Simulation summary

Crystal	Symmetry	Functional	Calculated bandgap [eV]
rock-salt MgS	Fm-3m	evGW0	5.01
EuHfIr<sub>2</sub>Pt<sub>4</sub>	I4/mmm	r2SCAN meta-GGA	0.00
HfTaTeI<sub>7</sub>	P2	HSE06 hybrid DFT	0.56
CuMoO<sub>4</sub> (copper molybdate)	P4<sub>2</sub>/m	r2SCAN meta-GGA	1.55
Cs<sub>2</sub>NiF<sub>6</sub> (cesium hexafluoronickelate(IV))	Fm-3m	G0W0 with spin-orbit coupling	5.85
Ag2PdO2	Immm	HSE06 hybrid DFT	1.16
CsFeCrO<sub>4</sub>	P6<sub>3</sub>	r2SCAN meta-GGA	0.54
Zr<sub>2</sub>FeOs<sub>3</sub>	P6<sub>3</sub>/mmc	DFT (PBE)	0.00
Br4 I2 K2 Pd1	I4/mmm	evGW0	0.88
K2CuAuCl6	C2/m	HSE06 hybrid DFT	0.53
Cu<sub>3</sub>Te<sub>2</sub>	P4mm	r2SCAN+rVV10	0.00
CsNa<sub>2</sub>As	Fm-3m	HSE06 hybrid DFT	1.22
LuYAg<sub>2</sub>Se<sub>4</sub>	Imma	HSE06 hybrid DFT	2.42
Cs<sub>2</sub>Be<sub>2</sub>(SO<sub>4</sub>)<sub>3</sub>	Imm2	DD-r2SCANH with spin-orbit coupling	9.53
ScGaTa<sub>2</sub>O<sub>8</sub>	P-4m2	HSE06 hybrid DFT	3.97
Ba<sub>3</sub>NiO<sub>4</sub>	R-3c	DFT (PBE)	0.67